Simulation summary

| Formula | Symmetry | Case | Method | Remark | Result |
|---|---|---|---|---|---|
| clean Si(100)-p(2×2) with buckled dimers | - | O atom (bonded to C, and to Si of the surface; O-C 1.20 Å, O-surface Si 1.95 Å) of intact adsorbed Mo(CO)6, θ = 0.85 nm⁻² | r2SCAN ΔSCF on r2SCAN+rVV10 geometries | not checked against measurements; at best metastable, as a reacted form is lower; less sure, as electrons probably drifted into a level that the hole pulls down | core-level O 1s binding-energy shift (relative to O bonded to C in gaseous hexacarbonylmolybdenum) -1.05 eV; final-state (screening) part of the O 1s shift (relative to O bonded to C in gaseous hexacarbonylmolybdenum) -1.89 eV |
| an isolated pair of neutral F and Ar atoms | - | lowest electronic state found, head-on collision, by centre-of-mass energy | scalar-relativistic PBE0 | not checked against measurements | turning-point distance for a collision energy of 1000 eV 0.3591 Å; turning-point distance for a collision energy of 3000 eV 0.2201 Å |
| bulk MgO crystal | Fm-3m | etch reaction MgO(s) + 2 Hhfac(g) → Mg(hfac)2(g) + H2O(g) | ωB97M-V//r2SCAN+rVV10 | only r2SCAN+rVV10 has a lab check's verdict | overall reaction energy, normalized per atom removed 0.01 eV |
| OSiO(a) → SiO(a) + O(a) on the Ir(111) facet | - | - | rev-vdW-DF2 | not checked against measurements | ΔEr (each adsorbed species calculated separately) 0.20 eV |
| amorphous InGaZnO4 of low density (5.24 g/cm³) | - | O atom (bonded to 2 Ga and 1 Zn; 2.96 Å from the defect) at an O vacancy (charge 0; the missing O was bonded to 2 In and 2 Zn; nearest metals In at 1.8 Å, In at 2.2 Å, Zn at 2.5 Å and Zn at 2.6 Å) | r²SCAN | such values missed their lab check; a learned potential made the glass | C_Q(¹⁷O) 3.93 MHz; asymmetry parameter η of the electric field gradient tensor 0.89 |
| Al(111) (clean surface) | - | C atom (bonded to 2 O and C, and to Al of the surface) of intact adsorbed acetic acid, θ = 0.91 nm⁻² | RPBE ΔSCF on r2SCAN+rVV10 geometries | its lab check passed, but had no case like this | C 1s binding energy (referenced to the Fermi level, calibrated to one measured line) 286.45 eV |
| bare C54-TiSi2(001) | - | reaction Ru(tmm)(CO)3 → Ru(tmm)(CO)2* + CO* (with further changes of bonds; Ru(tmm)(CO)3 = tricarbonyl(trimethylenemethane)ruthenium), 1.57 nm² cell | rev-vdW-DF2//r2SCAN+rVV10 | not checked against measurements; other bonds change too; the slab has a lower form | ΔEr for forming the adsorbed products from the non-interacting reactants, with the surface annealed -3.62 eV |
| adlayer of CoCp on Co/Si-terminated CoSi(100) | - | slab cell with a surface area of 1.56 nm² | rev-vdW-DF2 | - | WF at 3.2 per nm² 4.00 eV; mean Bader charge per adsorbate at 3.2 per nm² -0.29 e; WF at 3.8 per nm² 3.92 eV; mean Bader charge per adsorbate at 3.8 per nm² -0.31 e |
| CH3NC(CH3)N_ads → CH3CNCH3_ads + N_ads step on the Ru/Si-terminated surface of CsCl-type RuSi(110) | - | - | rev-vdW-DF2 | this method missed its lab check | Ea from the adsorbed reactant 0.54 eV |
| Zr2Ni3Si4 | Cmce | r2SCAN structure, axes a < c < b | HSE06 | - | ⟨vF⟩ 5.33 ×10⁵ m/s |
| vacant O site with NH introduced, near the interface of amorphous Al2O3 on amorphous In3GaZn2O8 | - | d_int = 0.4 Å (in a-In3GaZn2O8, from interface #1) | r²SCAN | one site in one model; a lower structure may be missing; includes a wider rearrangement of the stack; not checked against measurements | passivation energy E_pass with N2 and H2 molecules as atom reservoirs, negative for exothermic, at mid-gap EF of amorphous In3GaZn2O8 1.31 eV; passivation reaction energy using NH3 as the source and giving off H2 (negative for exothermic), with EF at mid-gap of amorphous In3GaZn2O8 2.30 eV |
| In2O3 in the amorphous phase | - | In atom (bonded to 5 O and 1 H; to 6 O without the defect; 2.03 Å from the defect) at an O vacancy holding one H (charge +1; as H on metal; the missing O was bonded to 4 In; nearest metals In at 2.0 Å, In at 2.1 Å, In at 2.4 Å, In at 2.4 Å and In at 3.7 Å) | r²SCAN | not checked against measurements; a learned potential made the glass; without the cell's charged background, about 0.2 eV higher per unit of positive charge; with the core hole its sign may differ | initial-state chemical shift of the In 1s binding energy from its mean in the defect-free film 0.51 eV; initial-state In 1s core-level binding energy shift relative to the same atom in the defect-free structure 0.41 eV |
| gas-phase ion-pair formation e⁻ + MoCp2H2 → MoCpH2⁺ (rearranged) + Cp⁻ + e⁻ | - | - | r2SCAN-D4//ωB97X-D3(BJ) | not checked against measurements | thermochemical onset at 0 K 9.82 eV |
| gaseous Ca(allyl) | - | name: (allyl)calcium | PBE0-D3(BJ)//ωB97X-D3(BJ) | not checked against measurements | vertical ionization potential 5.33 eV; adiabatic ionisation energy 5.26 eV; vertical electron affinity 0.68 eV; EA (adiabatic) 0.76 eV; first VDE of the corresponding monoanion 0.79 eV |
| vacuum-separated Hf0.5Zr0.5O2 (001) slab containing 6 cation planes and constructed from the non-centrosymmetric orthorhombic structure (space group Pca2_1) | - | polar axis c, Hf and Zr in alternate planes, 1×2 cell, with 2 × (OH⁻ added on the positive face and H⁺ added on the negative face), doped with 2 Gd for Hf and 1 O vacancy per 53 Å² cell, dopants in the outermost cation layer at the polarization's positive face | LDA on r2SCAN+rVV10 geometries | the same calculation in r2SCAN+rVV10 missed its lab check; includes a lasting rearrangement of the host; the doped film is only metastable with the dopants in the middle | ΔE_seg with respect to the film centre (negative favours segregation) -0.430 eV per Gd |
| splitting of adsorbed Ta(NH)I2 into adsorbed Ta(NH)I and one iodine adatom on the nitrogen-terminated (10-11) plane of epsilon-phase TaN | - | - | optB88-vdW//rev-vdW-DF2 | the same calculation in rev-vdW-DF2 missed its lab check | Ea from the adsorbed reactant 0.28 eV |